* FeTeS (P2₁/c, No. 14): MACE-MPA-0 (machine-learned potential) (remark: without LO-TO splitting) highest optical phonon frequency at Γ 346 1/cm